According to HSE06 ΔSCF on r²SCAN+rVV10 geometries, a C atom (in C2H5Zn; bonded to 2 H, C and Zn) of the adsorbed product of the step O-H* + ZnEt2 → O-ZnEt* + C2H6 on hydroxyl-terminated α-Al$_2$O$_3$(0001) at a bridging OH coverage of 15.3 nm⁻² (coverage 0.73 per nm²) (remark: its lab check passed, but had no case like this; the product may have lower forms) has an E$_B$(C 1s) (adsorbate-free surface E$_{vac}$ = 0, calibrated to one experimental line) of 287.94 eV.

At the RPBE ΔSCF on r²SCAN+rVV10 geometries level, a C atom (bonded to 3 H and C) of intact adsorbed EtSH on bare Ir(111) (coverage 0.98 per nm²) (remark: its lab check passed, but had no case like this) shows a C 1s core-level binding energy relative to E$_F$ (calibrated against one experimental peak) of 284.53 eV.

At the PBEsol ΔSCF on r²SCAN+rVV10 geometries level, a C atom (in C8H26N4Zr; bonded to 3 H and N; one of 8 alike) of reacted Zr(NMe2)4 (turned into C8H26N4Zr (with H2 from the slab, on O)) on (101) face of alpha-cristobalite SiO$_2$ carrying 4.9 hydroxyls per square nanometre as single silanols (coverage 0.61 per nm²) (remark: its lab check passed, but had no case like this; other products may be lower) shows an E$_B$(C 1s) (adsorbate-free surface E$_{vac}$ = 0, calibrated to one experimental line) of 291.31 eV.

According to r²SCAN ΔSCF on r²SCAN+rVV10 geometries, a C atom (bonded to H and 2 C; one of 2 alike) of intact adsorbed MgCp2 on bare Mo(110) (coverage 0.89 per nm²) (remark: its lab check passed, but had no case like this; partly dissociated, with a bond stretched by over 18%) has a C 1s core-level binding energy relative to E$_F$ (calibrated against one experimental peak) of 284.32 eV.

At the HSE06 ΔSCF on r²SCAN+rVV10 geometries level, a C atom (in C6H17HfN2O; bonded to 3 H and C; one of 2 alike) of the adsorbed product of the step O-Hf(NEtMe)3* + H2O → O-Hf(NEtMe)2(OH)* + HNEtMe (earlier: Hf(NEtMe)4 binds at O-H and loses NEtMe as HNEtMe) on hydroxyl-covered monoclinic HfO$_2$(001) with a bridging OH density of 7.6 × 10¹⁴ cm⁻² (coverage 0.95 per nm²) (remark: its lab check passed, but had no case like this; the product may have lower forms) shows an E$_B$(C 1s) (adsorbate-free surface E$_{vac}$ = 0, calibrated to one experimental line) of 289.56 eV.

According to r²SCAN ΔSCF on r²SCAN+rVV10 geometries, a C atom (bonded to 3 C) of intact adsorbed Pt(MeCp)Me3 on (2×2)-O_hcp/Ru(0001) at θ_O = 0.25 (coverage 0.99 per nm²) (remark: its lab check passed, but had no case like this; partly dissociated, with a bond stretched by over 18%) has a C 1s core-level binding energy relative to E$_F$ (calibrated against one experimental peak) of 283.69 eV.

At the r²SCAN ΔSCF on r²SCAN+rVV10 geometries level, a C atom (in C5H9O2; bonded to 2 C and O) of reacted acetylacetone (enol) (turned into C5H9O2 (with H from the slab, on Si)) on Si(111), with one H on each top Si atom (coverage 0.87 per nm²) (remark: other products may be lower) shows an E$_B$(C 1s) (adsorbate-free surface E$_{vac}$ = 0, calibrated to one experimental line) of 290.78 eV.

At the RPBE ΔSCF on r²SCAN+rVV10 geometries level, a C atom (in C6H18N3Si; bonded to 3 H and N; one of 6 alike) of reacted SiH(NMe2)3 (split into C6H18N3Si (on Ru) and H (on Ru)) on clean RuAl(110) (coverage 1.00 per nm²) (remark: its lab check passed, but had no case like this; other products may be lower; the hole is probably overscreened in this small cell; a charge-transfer final state, so the main line may lie higher) shows a C 1s core-level binding energy relative to E$_F$ (calibrated against one experimental peak) of 285.91 eV.